HgZnSSe [R3m], at 2 GPa; Stillinger-Weber (force field); volume 23 Å³/atom